First-principles data

## ordered Sc<sub>0.5</sub>Al<sub>0.5</sub>N (010) (space group Pmmn), t<sub>film</sub> = 10.9 Å
HSE results
computed band gap E<sub>g</sub>: 2.29 eV

## ordered Cd<sub>0.5</sub>Hg<sub>0.5</sub>InAlO<sub>4</sub> (space group Pm)
HSE06@PBE results
computed band gap E<sub>g</sub>: 1.86 eV